According to optPBE-vdW, Ta_Ti in L12 titanium trialuminide (sublattice concentration 1/8) (remark: doubtful) has a substitution energy E_sub of 0.9 eV.
According to PBEsol, the orthorhombic BeZn2S3(010) surface (No. 44) (16.5-Å-thick slab) has an electron affinity χ of 3.3 eV.
According to HSE06, neutral Vac_Si (next to 2 Ge and 2 Si) in tetragonal Ge2Si3 (No. 80) (supercell of 40 atoms) has a theoretical energy separation between the highest filled and lowest empty states of 0.000 eV.
According to HSE06, the trigonal Pb2SnS2Te(10-10) surface (No. 164) (11.1-Å-thick slab) (remark: doubtful: the cell's symmetry or starting geometry may have kept it from a lower structure) has a surface energy of 0.2 J/m2.
According to SCAN+rVV10, neutral Vac_Ba (6-fold site) in rhombohedral Ba4N2HBr (No. 166) (supercell of 32 atoms) has a theoretical widest gap in the density of states around EF of 0.985 eV and a theoretical energy separation between the highest filled and lowest empty states of 0.228 eV.
At the HSEsol level, a neutral Ir vacancy in Ir2AuTe4 (Fd-3m) (56-atom cell) shows a DOS within ~0.4 eV of EF of 0.371 states/eV per atom.
At the r²SCAN+SOC level, Ag_Ca in monoclinic CaScAuSe3 (No. 11) (sublattice concentration 1/4) shows a substitution energy E_sub of 4.1 eV.
At the r²SCAN+SOC level, the orthorhombic CsK2Au2(100) surface (No. 36) (10.3-Å-thick slab) shows a WF of 2.1 eV.
According to TASK, Ti substituting for Al (site 2 of 2) in GaAl6P7 (R3) (1 in 12) has a total spin magnetic moment of the cell of 1 μB and a maximum site-projected spin moment of 0.946 μB.
According to mBEEF, Hf substituting for La (4-fold site) in La3Rh2 (R-3) (1 in 18) has a DOS within ~0.4 eV of EF of 0.808 states/eV per atom.
At the r2SCAN level, Re substituting for Nb in Ba3SrNb2O9 (P-3m1) (16.7% Re) shows a total spin magnetic moment of the cell of 2 μB.
At the LAK level, tetragonal Sc3In2Al (No. 123) shows a DOS within ~0.4 eV of EF of 0.723 states/eV per atom.
At the r2SCAN level, the (110) surface of MgScRhPt (F-43m) (8.9 Å film) shows a surface energy of 1.5 J/m2.
According to vdW-DF2, the tetragonal LaCoPdSb2(110) surface (No. 129) (9.0-Å-thick slab) has a DOS within ~0.2 eV of EF of 0.724 states/eV per atom.
At the r2SCAN level, fcc platinum shows a DOS within ~0.4 eV of EF of 1.483 states/eV per atom.
At the r²SCAN+rVV10 level, Pb7Se6Te (R-3m) shows a theoretical widest gap in the density of states around EF of 0.659 eV and a theoretical energy separation between the highest filled and lowest empty states of 0.659 eV.
At the r2SCAN level, CoRh2Se2S2 (Imma) shows a density of 6.755 g/cm^3, an average nearest-neighbor distance of 2.240 Å, a lattice constant a of 6.925 Å, a b of 7.009 Å, a c-axis length of 9.862 Å and an average nearest-neighbor distance around S (CN = 4) of 2.332 Å.
According to AM05, the orthorhombic YNbN2(100) surface (No. 62) (8.4-Å-thick slab) (remark: doubtful: it includes the strain energy of another functional's geometry) has a surface energy of 2.8 J/m2.
At the r2SCAN level, the tetragonal SrRuP(100) surface (No. 129) (10.0-Å-thick slab) shows an average nearest-neighbor distance of 2.588 Å, a film thickness (nucleus to nucleus) of 8.148 Å and a shortest nearest-neighbor distance of 2.276 Å.
According to PBEsol, rhombohedral Co3PtPd (No. 160) has a shear sound speed (polycrystalline) of 2.994 km s⁻¹ and an elastic Debye temperature θD of 428.6 K.
According to PBEsol, Sr_La in hexagonal LaCo4Al (No. 187) (sublattice concentration 1/6) has a DOS within ~0.4 eV of EF of 1.173 states/eV per atom, a spin polarisation in the vicinity of the Fermi level of -55.82 %, a total spin magnetic moment of the cell of 24.58 μB and a maximum site-projected spin moment of 1.470 μB.
At the PBEsol level, tetragonal Mo4Rh2AlNi (No. 123) shows a DOS within ~0.4 eV of EF of 0.767 states/eV per atom and a ΔE_mix vs. P4/mmm Mo2RhAl and P4/mmm Mo2RhNi of -9.840 meV atom⁻¹.
At the PBEsol level, ScFeSi (P4/nmm) shows a lowest optical-branch frequency at the BZ center (negative for an imaginary mode) of 172.4 cm⁻¹.
According to PBEsol, Ni10AlIn5 (Immm) has a cell volume per atom of 13 Å3/atom.